First-principles data

| Compound | Theory | Remark | Adsorption energy relative to the free atom (negative = bound) [eV] |
|---|---|---|---|
| Cl_1 on Ru(0001) | r2SCAN+rVV10 | not checked against measurements | -4.139 |
| single ruthenium adatom on Cu(111) whose surface layer is a quarter Mn | r2SCAN+rVV10 | this method missed its lab check on metal adatoms; functionals disagree on its spin; the added element's arrangement is assumed | -3.861 |
| single Ru adatom on 1 ML pseudomorphic Ru/Rh(111) | RPBE | the same calculation in r2SCAN+rVV10 missed its lab check on metal adatoms; functionals disagree on its spin; the added element's arrangement is assumed | -5.074 |
| Pt_1 on Co(0001) | r2SCAN+rVV10 | this method missed its lab check on metal adatoms | -5.374 |
| a single Ru adatom on W(110) under 1.5% of biaxial tension | RPBE | the same calculation in r2SCAN+rVV10 missed its lab check on metal adatoms | -6.260 |
| one Mo adatom on the Ir(111) surface biaxially compressed by 3% | RPBE | the same calculation in r2SCAN+rVV10 missed its lab check on metal adatoms | -4.185 |
| a single Pd adatom on monolayer MoS2 | HSE06+D3(BJ)//r2SCAN+rVV10 | the same calculation in r2SCAN+rVV10 missed its lab check on metal adatoms | -2.274 |
| a single N adatom on bare GaN(10-10) | DFT-PBEsol | not checked against measurements; the adatom is metastable, as it's lower once it enters or rearranges the surface | -3.012 |
| Ti_1 on Mo(110) | r2SCAN+rVV10 | this method missed its lab check on metal adatoms | -4.829 |
| Mo monomer on bare TiN(100) | RPBE | the same calculation in r2SCAN+rVV10 missed its lab check on metal adatoms; the program warned about an electronic state; functionals disagree on its spin | -1.693 |
| Ru_1 on Pd(111) | DFT-PBEsol | the same calculation in r2SCAN+rVV10 missed its lab check on metal adatoms | -4.787 |
| a single Rh adatom on Ti(0001) | RPBE | the same calculation in r2SCAN+rVV10 missed its lab check on metal adatoms | -6.163 |
| Mo_1 on Pt(111) | DFT-PBEsol | the same calculation in r2SCAN+rVV10 missed its lab check on metal adatoms | -5.442 |
| single Au adatom on θ-TaN(0001), with a full layer of NH in the places of the next N | RPBE | the same calculation in r2SCAN+rVV10 missed its lab check on metal adatoms; an idealized termination | -0.767 |
| single ruthenium adatom on Ta(110) whose surface layer is a quarter Mo | RPBE | the same calculation in r2SCAN+rVV10 missed its lab check on metal adatoms; the added element's arrangement is assumed | -6.264 |
| a single Ru adatom on bare NiAl(110) | r2SCAN+rVV10 | this method missed its lab check on metal adatoms | -4.544 |